DFT results

When Se_As (site 3 of 7) in As7GaIn6 (space group No. 8) (1 out of 21) is calculated with r2SCAN, the lattice constant a is 7.426 Å, the lattice constant b is 4.308 Å, the lattice constant c is 24.59 Å, the mean distance from the doped site to its 4 nearest neighbours is 2.745 Å and the change in volume per atom is 0.988 %.
When Os3Pd4 (space group No. 12) is calculated with r2SCAN, the lattice constant a is 8.695 Å, the lattice constant b is 3.827 Å, the lattice constant c is 6.143 Å, the density is 16.35 g/cm³, the mean distance to the nearest neighbour is 2.638 Å and the β of the conventional cell is 98.15 °.